Q: What does RPBE ΔSCF on r2SCAN+rVV10 geometries give for an F atom (in F4Ta; bonded to Ta, and to Si of the surface) of reacted TaF5 (split into F4Ta (on Si) and F (on Si)) on clean NiSi(010) (Pnma setting, b the shortest axis) (coverage = 0.89/nm2) (remark: not checked against measurements; the thin slab distorts; the surface is metastable, as it has a lower form; other products may be lower)?
A: The core-level F 1s binding-energy shift (relative to F bonded to Ta in gaseous TaF5, a mean over 5 such atoms, after adding the adsorbate-free surface's work function) is -2.10 eV.